[DFT-PBEsol] Sc2PAs in R-3m: bulk modulus = 98 GPa
[DFT-PBEsol] Ag1 Al1 Mg2 S4 in I-42m, No. 121: bulk modulus = 65 GPa
[DFT-HSE06] C4 Hf3 Nb1 in Pm-3m, No. 221: bulk modulus = 268 GPa
[MACE-MPA-0 (machine-learned potential)] ScZn3AlO6 in R3m: bulk modulus = 158 GPa
[DFT-PBEsol] Cd1 Na1 Rb1 Te2 in I-4m2, No. 119: bulk modulus = 19 GPa
[PET-MAD-S 1.6 (machine-learned potential)] CaSiN2 in I-42d: bulk modulus = 143 GPa
[PET-MAD-S 1.6 (machine-learned potential)] Hf1 Ru1 Te1 in F-43m, No. 216: bulk modulus = 143 GPa
[SevenNet-0 (machine-learned potential)] Ir1 Ru1 Sc2 in P4/mmm, No. 123: bulk modulus = 154 GPa
[DFT-PBEsol] Rh3 Sn1 Sr2 in R-3m, No. 166: bulk modulus = 105 GPa
[rigid-ion Morse (force field)] Co1 O3 Sr2 in Immm, No. 71 (remark: doubtful: it relaxed to a cell whose proportions differ from the given one's by over 8%): bulk modulus = 82 GPa
[DFT-PBEsol] Sc4HfZrCo6 in I4/mmm: bulk modulus = 134 GPa
[rVV10] Hf3 Se2 in I4/mmm, No. 139: bulk modulus = 63 GPa